First-principles data

[DFT (PBEsol)] phase III sodium sulfate: electron effective mass = 0.52 electron masses
[PET-OMAD-S (machine-learned potential)] MoZrN2(11-20) surface [P-6m2], d_slab = 4.4 Å: surface energy = 2.3 J/m²
[DFT (PBE)] Ca2NI [R-3m], neutral point defect Va_Ca, 28 atoms/cell: net spin moment of the cell = 1.999 μB, largest spin moment on one atom = 0.354 μB
[DFT (PBE)] BiSbSeTe2, 2D sheet (remark: doubtful): ionization energy = 4.9 eV